{"compound": "MgZn3Hg2S5Se", "space_group": "Cm", "method": "PET-OMAD-S (machine-learned potential)", "bulk modulus [GPa]": 63}
{"compound": "SnSi7", "space_group": "R3", "method": "r2SCAN meta-GGA", "bulk modulus [GPa]": 81}
{"compound": "VMoAs2", "space_group": "P-3m1", "method": "MACE-MPA-0 (machine-learned potential)", "bulk modulus [GPa]": 168}
{"compound": "Hf2GaP", "space_group": "Cmcm", "method": "GGA-PBEsol", "bulk modulus [GPa]": 141}